Simulation summary

Li8ZnCdN4 in P2/m by HSE06 -> calculated E_gap 1.62 eV
Mg2Hg2PbGe3As8 in C2 by GAM -> mixing energy relative to MgHgPb2As4 and MgHgGe2As4 in the I-4 structure 10.76 meV atom⁻¹
NbW2MoS8 in Pm, ultrathin sheet, 1 layer by r2SCAN+D3(BJ) -> cleavage energy Ecl 0.49 J/m2
GaPSe4 in P-42c, Cl_{Se}, 1 in 32 by HSE06+D3 -> lattice parameter a 6.098 Å, lattice constant c 9.323 Å, average distance from the dopant site to its 2 nearest neighbors 2.706 Å, volume change per atom 1.101 %
CuFe4NiO8 in C2/m by r2SCAN (remark: doubtful) -> calculated widest band gap in the vicinity of the Fermi level 0.269 eV, calculated gap between the highest occupied and lowest unoccupied levels 0.269 eV
Sr3NbAl2O9 in P-3m1, neutral Sr vacancy (site 2 of 2), 45-atom cell, from the pure elements by r2SCAN+SOC -> E_form 9.65 eV
MnAu3 (0001) in P6_3/mmc, 11.7 Å film by PBEsol+DMFT (remark: not the ground state) -> largest screened d-shell local moment in the paramagnetic phase 4.034 μ_B, largest instantaneous d-shell magnetic moment 4.098 μ_B
Sn2GeSi3C2 in Pm by r2SCAN -> volume per atom 18.5 A^3/atom
BaSrPtZn in R3m by PBEsol -> lowest optical-branch frequency at the BZ center (negative for an imaginary mode) 57.80 cm⁻¹
RuFe2Al3 in P4/mmm by PBEsol -> volume per atom 12.1 A^3/atom
SnPS3, Tl_{Sn} in a sheet, 16.7% Tl by SCAN (remark: doubtful) -> total spin magnetic moment of the cell 0.500 μ_B, largest local magnetic moment (spin contribution) 0.058 μ_B
Nb3Si2 in P4/mbm by OFR2 (remark: doubtful: it includes the strain energy of another functional's geometry) -> ΔEf -0.66 eV/atom
WP2 in Cmc21, Sc substituting for W, 1 in 12 by HSEsol -> DOS near EF (about ±0.4 eV) 0.153 states/eV per atom
Ti4MoAl3 in P4/mmm by r2SCAN+D3(BJ)-ATM -> DOS near EF (about ±0.4 eV) 0.760 states/eV per atom
Mg2Al2Se5 in P-3m1, Sn_{Al}, 1 in 8 by MS1 (remark: doubtful: the moment doesn't fit the electron count, so bands are partly filled on this k-mesh) -> calculated widest band gap in the vicinity of the Fermi level 0.240 eV, calculated gap between the highest occupied and lowest unoccupied levels 0.000 eV
InSn5O3F3Br3 in P1, middle pair by r2SCAN (remark: doubtful: it includes the strain energy of another functional's geometry) -> defect pairing energy (negative when pairing is favourable) -0.624 eV
Pt3Zn2 in R-3m by r2SCAN -> ΔEf -0.41 eV/atom
Zr2Nb2Fe4AsP3 in Pm by r2SCAN -> mass density 7.795 g cm⁻³, mean nearest-neighbour distance 2.390 Å, lattice parameter a 6.260 Å, cell parameter along the b axis 3.688 Å, lattice constant c 7.007 Å, angle between the a and c axes of the conventional cell 90.31 deg
MoSi7C8 in I-4m2, Sb_{Si} (site 1 of 2), 1 in 14 by r2SCAN+D3(BJ)-ATM -> DOS near EF (about ±0.4 eV) 0.167 states/eV per atom, electron spin polarization in an energy window around EF -3.37 %, total spin magnetic moment of the cell 4.099 μ_B, largest local magnetic moment (spin contribution) 1.112 μ_B
Mg3RhPt2 in P-3m1, neutral Pt_{Mg} (next to 7 Pt and 1 Rh), 48-atom cell, from the pure elements by PET-OMAD-S (machine-learned potential) -> E_form 1.55 eV
TaNb14Sn in P4/mmm, neutral Nb vacancy (site 2 of 5), 32-atom cell by vdW-DF2 -> DOS near EF (about ±0.4 eV) 1.110 states/eV per atom
Ba2MnB2O6 in C2/m by PBEsol (remark: not the ground state) -> calculated E_gap 1.69 eV
Ba2LuIrO6 in Fm-3m by vdW-DF-C09 -> DOS near EF (about ±0.4 eV) 0.528 states/eV per atom, electron spin polarization in an energy window around EF -10.34 %, largest local magnetic moment (spin contribution) 0.611 μ_B
VNiGe in P2_1/m by r2SCAN -> volume per atom 12.5 A^3/atom
Pd6Au2Ag in C2/m, neutral Au vacancy, 36-atom cell by N12 -> DOS near EF (about ±0.4 eV) 1.293 states/eV per atom
Nb10Si6C in P-31m, neutral C_{i}, 34-atom cell by HSE06 -> DOS near EF (about ±0.4 eV) 0.394 states/eV per atom
MgRh5Zn4 in P4/mmm, Al_{Zn} (site 2 of 2), 1 in 16 by PET-OMat-S (machine-learned potential) -> substitution energy E_sub -1.72 eV
Sc4BiTe3 in I4/mmm, Pb_{Bi}, 1 in 4 by r2SCAN -> substitution energy E_sub 0.30 eV
RbCl3 in R-3m, F_{Cl} (2-fold site), 8.33% F by HSE06 -> calculated gap between the highest occupied and lowest unoccupied levels 3.119 eV
BeHg3S4 in Amm2 by LDA -> volume per atom 21.5 A^3/atom
PtNi2Cu3 (11-20) in P-6m2, 3.9 Å film by PBEsol -> net spin moment 0.22 μ_B/atom
TiAu3Zn2 in P4/mmm, Mg_{Zn}, 1 in 8 by TASK -> DOS near EF (about ±0.4 eV) 0.379 states/eV per atom, electron spin polarization in an energy window around EF 15.64 %, largest local magnetic moment (spin contribution) 1.073 μ_B